Calculated properties

Within HSE12s, a sheet of Ga2SeS (Pm) (2 layers) (remark: doubtful) is found to have an electron effective mass of 0.42 m_e. Al2MgSe3S (Cm, No. 8) was studied in DFT-r2SCAN, where its electron effective mass equals 0.25 m_e.